Computed values

NiCo3C2 (space group Pm, monoclinic), +1.2% (001) biaxial strain by SCAN => theoretical band gap 0.0 eV
Fe5TiO8 (space group R-3m), on the lattice of Fe5NiO8 by DFT-PBE => largest single-site spin moment (m_max) 3.494 μB